Computed values

Formula; Space group; Method; Remark; Energy of mixing from Mn3Fe5 and Mn3Co5 in the Pmm2 structure [meV/atom]
Mn₃FeCo₄; #25; rev-vdW-DF2; doubtful: it includes the strain energy of another functional's geometry; 5.827